First-principles data

Q: What does optPBE-vdW give for a (110)-oriented tetragonal MgY2Sc surface [P4/mmm, tetragonal] (5.0 Å thick)?
A: The density of states within about 0.2 eV of the Fermi level is 2.198 states/eV per atom.

Q: What does r2SCAN give for a (001)-oriented tetragonal CoPt2 surface [I4_1/amd, tetragonal] (17.2 Å thick)?
A: The density of states within about 0.2 eV of the Fermi level is 0.862 states/eV per atom and the largest spin moment on one atom is 2.318 μB.